Formula & System & Functional & Remark & E_form^eff (T = 300 °C, vs. bulk crystal at exact stoichiometry) [eV] \\
\hline
Pt vacancies on Si-terminated Pt2Si(110) (I4/mmm) & ideal surface with the energetically preferred termination & PBEsol & not checked against measurements & 0.59 \\